| crystal | system | functional | result |
|---|---|---|---|
| precursor complex in the gas-phase ligand metathesis of W(CH3)3F3 with Al(CH3)3 giving W(CH3)4F2 and Al(CH3)2F | 2S+1 = 1 | ωB97X-D3(BJ) | W-F distance (bond that the reaction breaks) 2.00 Å; W-F Mayer bond order (bond that the reaction breaks) 0.57; Al-C distance (bond that the reaction breaks) 1.99 Å; Al-C Mayer bond order (bond that the reaction breaks) 0.96; W-C distance (bond that the reaction forms) 3.61 Å; W-C Mayer bond order (bond that the reaction forms) 0.10 |
| pre-reaction complex of the gas-phase protolysis WO(OH)F3 + H2O → WO(OH)2F2 + HF | 2S+1 = 1 | ωB97X-D3(BJ) | W-F distance (bond that the reaction breaks) 1.88 Å; W-F Mayer bond order (bond that the reaction breaks) 0.96; H-O distance (bond that the reaction breaks) 0.97 Å; H-O Mayer bond order (bond that the reaction breaks) 0.96; W-O distance (bond that the reaction forms) 2.44 Å; W-O Mayer bond order (bond that the reaction forms) 0.24 |
| intermediate in the gas-phase ligand metathesis WOF4 + Al(CH3)2Cl → WOClF3 + Al(CH3)2F | singlet state, old and new bonds both present | ωB97X-D3(BJ) | W-F distance (bond that the reaction breaks) 2.18 Å; W-F Mayer bond order (bond that the reaction breaks) 0.31; Al-Cl distance (bond that the reaction breaks) 2.39 Å; Al-Cl Mayer bond order (bond that the reaction breaks) 0.46; W-Cl distance (bond that the reaction forms) 2.43 Å; W-Cl Mayer bond order (bond that the reaction forms) 0.71 |